Computed values

| Compound | Symmetry | System | Theory | Q_Bader(Te), q = +1 [e] |
|---|---|---|---|---|
| Al4Sb3As | P-43m, no. 215 | substitutional tellurium on the arsenic site, ordered alloy | r2SCAN+rVV10 | -1.42 |
| Al8SbAs7 | F-43m, no. 216 | substitutional tellurium on the antimony site, ordered alloy | r2SCAN | -1.51 |